## isolated neutral F–Sn atom pair, lowest electronic state found
scalar-relativistic r2SCAN results
energy of the next electron configuration found above the lowest (0.9 Å apart): 0.86 eV
energy of the next electron configuration found above the lowest (1 Å apart): 0.25 eV